Within HSE, a neutral vacant Sn site (Va(Sn)) in HfSnS2 (R-3m) (36 atoms per supercell, pure elements as reference) (remark: doubtful: it includes the strain energy of another functional's geometry) is found to have a formation enthalpy of -0.2 eV.
Within GGA-PBEsol, a neutral Ge vacancy (site 1 of 2) in 4H-GeC (P63mc) (32-atom cell, C-rich) is found to have a formation enthalpy of 7.2 eV.
A neutral Te-on-Sb antisite defect (Te(Sb)) in Ag2SnSbTe4 (P2/m) (32 atoms per supercell, pure elements as reference) was studied in PET-MAD-S 1.6 (machine-learned potential), where its formation enthalpy equals 0.6 eV.
A neutral vacant Se site (Va(Se)) in Sc4SeS3 (Cmmm) (32 atoms per supercell, pure elements as reference) was studied in LDA (remark: doubtful: it includes the strain energy of another functional's geometry), where its formation enthalpy equals 4.0 eV.
A neutral Hf-on-Ti antisite defect (Hf(Ti)) in Hf2TiInN (P4/mmm) (30 atoms per supercell, pure elements as reference) was studied in HSE (remark: doubtful: it includes the strain energy of another functional's geometry), where its formation enthalpy equals 0.4 eV.
A neutral vacant Sr site (Va(Sr)) in Sr2AuCu3Sn4 (P-4m2) (30 atoms per supercell, pure elements as reference) was studied in HSE (remark: doubtful: it includes the strain energy of another functional's geometry), where its formation enthalpy equals 3.4 eV.
Within r²SCAN, a neutral Sn vacancy in La3Zn2Sn2 (Immm) (35-atom cell, from the pure elements) is found to have a formation enthalpy of 3.2 eV.
Within optB88-vdW, a neutral Te-on-Zn antisite (site 2 of 3) in Hg2Zn5Te7 (I-4m2) (28-atom cell, from the pure elements) (remark: doubtful: it includes the strain energy of another functional's geometry) is found to have a formation enthalpy of 2.8 eV.
A neutral vacant Sn site (Va(Sn)) (site 1 of 2) in MoPd12Sn3 (P4/mmm) (32 atoms per supercell, pure elements as reference) was studied in r²SCAN, where its formation enthalpy equals 2.9 eV.
Within GGA-PBEsol, a neutral Ta-on-Mo antisite defect (Ta(Mo)) in Ta2WMoN4 (P3m1) (32 atoms per supercell, pure elements as reference) is found to have a formation enthalpy of -1.3 eV.
A neutral vacant Ta site (Va(Ta)) in Ta2Mn3Ge (P6_3/mmc) (36 atoms per supercell, pure elements as reference) was studied in GGA-PBEsol, where its formation enthalpy equals 4.0 eV.
A neutral vacant Sc site (Va(Sc)) (site 1 of 3) in Sc5NO5 (C2/m) (33 atoms per supercell, pure elements as reference) was studied in GGA-PBEsol, where its formation enthalpy equals 2.4 eV.